DFT results

At the r2SCAN+D3(BJ) level, ScI3 (scandium iodide) (space group R-3) ((0001) in-plane biaxial strain of -3%) shows an energy relative to the unstrained cell of 10.41 meV/atom and a mean in-plane stress, positive in tension of -1.563 GPa.
At the r2SCAN+rVV10 level, SrPbTeO6 (space group P312) (+4.5% shear strain between [0001] and [11-20]) shows an energy relative to the unstrained cell of 3.726 meV/atom and a shear stress of 1.717 GPa.
According to rigid-ion Morse (force field), MgZnO2 (space group P3m1) (-2% biaxial strain in the (0001) plane) has an energy relative to the unstrained cell of 5.081 meV/atom and a mean in-plane stress, positive in tension of -3.580 GPa.
At the optPBE-vdW level, Ag1 B1 Hg2 Se4 (space group I-4) ((001) in-plane biaxial strain of +1.6%) shows an energy relative to the unstrained cell of 1.693 meV/atom and a mean in-plane stress, positive in tension of 0.670 GPa.
According to PBEsol, Cu1 Hg1 Na1 Se4 Sn1 (space group I-4) ((110) in-plane biaxial strain of +1.2%) has an energy relative to the unstrained cell of 1.763 meV/atom and a mean in-plane stress, positive in tension of 0.883 GPa.
According to r²SCAN, B5Bi2As2Sb (space group R3m) (+1% biaxial strain in the (0001) plane) has an energy relative to the unstrained cell of 2.748 meV/atom and a mean in-plane stress, positive in tension of 2.496 GPa.
According to SevenNet-0 (machine-learned potential), strontium magnesium tin nitride (SrMg3SnN4) (space group Cm) ((001) in-plane biaxial strain of +0.75%) has an energy relative to the unstrained cell of 0.774 meV/atom and a mean in-plane stress, positive in tension of 1.107 GPa.
At the r²SCAN level, tetragonal strontium hafnate ((001) in-plane biaxial strain of +1%) shows an energy relative to the unstrained cell of 2.678 meV/atom and a mean in-plane stress, positive in tension of 3.087 GPa.
According to PET-OMAD-S+D3(BJ) (machine-learned potential), Cd3 S1 Te2 (space group Imm2) ((001) in-plane biaxial strain of -3%, no out-of-plane cell relaxation) has an energy relative to the unstrained cell of 19.37 meV/atom and a mean in-plane stress, positive in tension of -3.732 GPa.
According to PET-OMat-S (machine-learned potential), Al (space group Fm-3m) (-3.6% uniaxial strain along [111], other dimensions held) has an energy relative to the unstrained cell of 8.619 meV/atom and a uniaxial stress, positive in tension of -4.916 GPa.
At the r²SCAN level, Ba1 Cl3 S3 Sr2 Tl3 (space group Cm) ((001) in-plane biaxial strain of +2%) shows an energy relative to the unstrained cell of 3.842 meV/atom and a mean in-plane stress, positive in tension of 0.940 GPa.
According to r2SCAN+rVV10, Al1 Si1 Te1 (space group R-3m) (under +1.5% shear between [1-100] and [0001]) has an energy relative to the unstrained cell of 0.236 meV/atom and a shear stress of 0.197 GPa.
At the Tersoff (force field) level, zinc-blende SiGe (under +3.6% shear between [001] and [110]) shows an energy relative to the unstrained cell of 5.982 meV/atom and a shear stress of 2.497 GPa.
At the HSE06 level, ScBiS2 (space group C2/c) (-1.6% uniaxial strain along [010]) (remark: doubtful) shows an energy relative to the unstrained cell of 1.802 meV/atom.
At the r²SCAN level, AlPS4 (aluminum thiophosphate) (space group I-4) ((001) in-plane biaxial strain of -3%, no out-of-plane cell relaxation) shows an energy relative to the unstrained cell of 7.705 meV/atom and a mean in-plane stress, positive in tension of -1.855 GPa.
At the GFN1-xTB (tight binding) level, Ge1 Si3 (space group P3m1) ((0001) in-plane biaxial strain of +1.2%) shows an energy relative to the unstrained cell of 3.421 meV/atom and a mean in-plane stress, positive in tension of 1.998 GPa.